{"formula": "H-transfer step from adsorbed CH3N to the Ru(10-11) surface, CH3N* → CH2N* + H*", "xc": "r²SCAN+rVV10//rev-vdW-DF2", "remark": "the same calculation in rev-vdW-DF2 missed its lab check", "intrinsic activation energy of the surface step, from the adsorbed reactant [eV]": 0.67}
{"formula": "B-transfer step from adsorbed BN(CH3)2 to the Mo(111) surface, BN(CH3)2* → N(CH3)2* + B*", "xc": "r²SCAN+rVV10//rev-vdW-DF2", "remark": "the same calculation in rev-vdW-DF2 missed its lab check", "intrinsic activation energy of the surface step, from the adsorbed reactant [eV]": 1.11}